r2SCAN+rVV10 gives hexagonal Ti(0001) on a 4H SiC(0001)B substrate, lattice match 4 (remark: this method failed a lab check: work of separation) a work of separation (WoS) of 6.48 J/m^2.